First-principles data

## monoclinic hafnia (P21/c), Nb incorporated on the Hf sublattice paired with an O monovacancy, charge 0, spin 1/2, on the O site with 4 Hf at a mean 2.20 Å, about C1 symmetry, nucleus: Nb with 6 O at 2.04 to 2.24 Å, part of the defect and with the most spin
r²SCAN on HSE06 geometries results
remark: transition-metal guests' couplings missed their lab check; much of the isotropic part may be the PAW potential's error; the PAW potential put a test molecule's isotropic part far off; the orbital term is left out, and may be large; in a test radical the isotropic part was over 25% off the all-electron value
isotropic ⁹³Nb hyperfine coupling a: -164 MHz